DFT results

When a Mo atom (bonded to 6 F, and to P of the surface) of intact adsorbed MoF6 on clean InP(110) (surface coverage 0.68 nm⁻²) is calculated with r2SCAN+rVV10, the shortest Mo–F bond is 1.85 Å, the distance from Mo to its farthest bonded F neighbor is 1.96 Å, the Mo–P(surf) bond length is 2.72 Å and the z coordinate relative to the highest non-hydrogen atom of the slab without adsorbate is 1.9 Å.